Computed values

HISS run on interstitial H near the interface of HfO2 on In-terminated InP(001), 0.5 Å into the amorphous HfO2 from interface 2, the lower cation-terminated (001) face of InP against HfO2, bonded to 1 H at charge +1, bonded to 1 Hf + 1 In at charge -1, Fermi level at the VBM of InP, against H2 molecules (remark: one site in one model; the defect moves or rebonds away from this site; a charge may be bound only by the small cell; not checked against measurements) finished: formation energy (q = 0) = 0.36 eV
RPBE//rev-vdW-DF2 run on atomic H on the (110) facet of NiAl terminated by both Al and Ni, precovered with 7.5 CH3 per square nanometre, 0.94 nm² of surface per periodic cell (remark: the same calculation in rev-vdW-DF2 missed its lab check on clean surfaces; the layer rearranges into a lower form than its reference) finished: formation energy referenced to gas-phase H2 = -0.20 eV, weakening of adsorption relative to the clean surface (positive if weaker) = -0.02 eV
HISS run on vacancy on the Si site near the interface of the HfO2/SiO2 layers on Si(001), interface 1 (upper (001) face of Si, against SiO2), 4.4 Å into the Si, site coordinated by 4 Si, EF at VBM of Si, Si reference (remark: one site in one model; the defect moves or rebonds away from this site; not checked against measurements) finished: formation energy (q = -2) = 6.78 eV
optB88-vdW//rev-vdW-DF2 run on SiHCl2 adsorbed on the O-precovered (12.9 nm⁻²), Si-terminated (112) surface of tetragonal WSi2, 1.24 nm² of surface per periodic cell (remark: the same calculation in rev-vdW-DF2 missed its lab check on clean surfaces; the surface itself rearranges; may include a further rebuilding of the surface) finished: formation energy referenced to gas-phase HCl, SiH4 and H2 = -2.22 eV
DFT (r2SCAN) run on near-interface Si vacancy in Si2N2O/Si(001), in Si, 3.5 Å from interface 2, site coordinated by 4 Si, EF at the Si VBM, chemical potential referenced to Si (remark: one site in one model; a nearby site is lower; a lower state of another sort isn't counted; includes a wider rearrangement of the stack; not converged with the cell's size; not checked against measurements) finished: formation energy (q = 0) = 2.57 eV
optB88-vdW//rev-vdW-DF2 run on Co(CH3CH(CH2)NC(CH3)NCH(CH3)CH3) adsorbed on Co/Si-terminated CoSi(100) precovered with 15.4 Si per nm², 1.56 nm² of surface per periodic cell (remark: the same calculation in rev-vdW-DF2 missed its lab check on clean surfaces; the surface itself rearranges; the layer rearranges into a higher form than its reference, and a lower one may exist; the layer is metastable) finished: formation energy w.r.t. Co(s) + CH4(g) + NH3(g) + H2(g) = 4.48 eV
rev-vdW-DF2 run on adsorbed SiH on the Si-terminated (110) surface of Mo3Si at a preadsorbed Si coverage of 14.8 atoms nm⁻², 1.35 nm² of surface per periodic cell (remark: this method missed its lab check on clean surfaces; an adsorbed state may be short-lived; the layer has a lower arrangement that the search missed) finished: formation energy ΔEf with respect to gaseous SiH4 and H2 = 0.01 eV, weakening of adsorption relative to the clean surface (positive if weaker) = 0.69 eV
r²SCAN+rVV10//rev-vdW-DF2 run on adsorbed CHCCHCHCHC on Ni–Si-terminated NiSi(010) (lattice constants ordered b < a < c) (remark: the same calculation in rev-vdW-DF2 missed its lab check; the surface itself rearranges) finished: formation energy ΔEf with respect to gaseous CH4 and H2 = 6.64 eV
optB88-vdW//rev-vdW-DF2 run on RuCl adsorbed on Ru/Si-terminated CsCl-type RuSi(110) precovered with 14.4 Si per nm², 0.97 nm² of surface per periodic cell (remark: the same calculation in rev-vdW-DF2 missed its lab check on clean surfaces; an adsorbed state may be short-lived) finished: ΔEf (vs. Ru(s), HCl(g), H2(g)) = -1.37 eV, weakening of adsorption relative to the clean surface (positive if weaker) = -1.52 eV
r²SCAN+rVV10//rev-vdW-DF2 run on CHCHCH adsorbed at 15.3 Si nm⁻² precoverage on the Ni-terminated δ-Ni2Si(100) surface (axes b<a<c), 1.05 nm² of surface per periodic cell (remark: the same calculation in rev-vdW-DF2 missed its lab check on clean surfaces) finished: formation energy ΔEf with respect to gaseous CH4 and H2 = 3.32 eV, weakening of adsorption relative to the clean surface (positive if weaker) = -0.05 eV
DD-PBE0 run on interstitial O in amorphous In-Ga oxide (In:Ga = 1:5), at a site where it rests at charge 0 as a peroxide ion, with O bonded to Ga at 1.87 Å, Ga at 2.12 Å, and O bonded to Ga at 1.89 Å, Fermi level at the conduction band minimum, against ½O2 (remark: a learned potential made the glass; not checked against measurements, and a related check on crystals missed; one site in one model; includes a lasting rearrangement of the glass) finished: defect formation energy, q = -2 = -2.93 eV
DFT (r2SCAN) run on O vacancy near the interface of orthorhombic Hf0.5Zr0.5O2(100) on amorphous Al2O3, 0.7 Å into the amorphous Al2O3 from interface 1, at a site bonded to 2 Al + 1 Hf, Fermi level at the VBM of orthorhombic Hf0.5Zr0.5O2, against O2 molecules (remark: one site in one model; not checked against measurements) finished: formation energy (q = +1) = 2.70 eV, formation energy (q = 0) = 6.74 eV